{"formula": "amorphous As2Se3", "case": "one H2O molecule, at one cell's lowest site, centred 3.02 Å from the nearest atom of the undisturbed glass, closest contact H to Se 2.50 Å, at rest", "xc": "r2SCAN+rVV10", "remark": "a learned potential made the glass", "total Bader charge of the molecule [e]": -0.04, "length of the molecule's longest bond [Å]": 0.977, "largest single-atom displacement of the glass network [Å]": 0.59, "strain energy stored in the glass [eV]": 0.06}